Task: estimate the PBEsol result for Cd1 Hg2 Te3(010) (Imm2, no. 44) (film thickness 20.8 Å) (remark: doubtful: the reference from which the result counts may be unsound).
Answer: surface energy 0.2 J m⁻²

Task: estimate the PBE result for the (001) surface of Ni2GeSi (P21) (14.1 Å film).
Answer: average nearest-neighbor distance ⟨d<sub>NN</sub>⟩ 2.331 angstrom, distance between the top and bottom atomic planes of the slab 13.43 angstrom and minimum nearest-neighbour distance 2.212 angstrom

Q: What does EAM (force field) give for Ti1 W6 (C2/m, no. 12)?
A: The shear modulus (VRH average) is 133.7 GPa, the Young's modulus (Voigt–Reuss–Hill average) is 342.2 GPa, the Hill-averaged Poisson ratio is 0.280, the polycrystalline longitudinal sound velocity is 5.080 km/s, the transverse wave speed c<sub>T</sub> in a polycrystalline solid is 2.811 km/s and the elastic Debye temperature θ<sub>D</sub> is 369.0 K.

Q: What does EAM (force field) give for L11 CuNi(11-20) (R-3m, no. 166) (film thickness 6.2 Å)?
A: The surface energy is 2.8 J m⁻².

Q: What does r2SCAN give for the (10-10) surface of MoCrC2 (P-3m1) (9.7 Å film) (remark: doubtful)?
A: The work function is 4.5 eV.

Task: estimate the LDA result for Pd2InAs (Pmn21).
Answer: cell volume per atom 17 Å³ per atom

Task: estimate the PBEsol result for nitrogen on the oxygen site (site 3 of 3) in O5 Ta2 (Pmmn, no. 59) (5% N doping) (remark: doubtful).
Answer: calculated largest energy gap near the Fermi level 1.144 eV
Experimentally, undoped O5 Ta2 (phase not stated) has a band gap of 3.9 eV.

Q: What does revPBE give for a (0001) film of Au3 La1 (ca. 7 Å thick, outermost lanthanum exchanged for cadmium)?
A: The work function is 4.4 eV.

Task: estimate the r2SCAN result for Pd4 S1(001) (P-42<sub>1</sub>c, no. 114) (film thickness 11.1 Å).
Answer: average nearest-neighbor distance ⟨d<sub>NN</sub>⟩ 2.303 angstrom, distance between the top and bottom atomic planes of the slab 9.942 angstrom and minimum nearest-neighbour distance 2.254 angstrom

Q: What does PBEsol give for the (11-20) surface of Cd2AsCl (R3m) (4.4 Å film)?
A: The E<sub>vac</sub> − E<sub>CBM</sub> is 3.7 eV.

Task: estimate the LDA (VWN) result for Ru2 Ta1 Ti1(110) (P4/mmm, no. 123) (film thickness 4.4 Å) (remark: doubtful: it includes the strain energy of another functional's geometry).
Answer: surface energy 2.6 J m⁻²

Q: What does PBE+D3(BJ) give for TaNbS4 (P2/m)?
A: The calculated electronic band gap is 0.0 eV.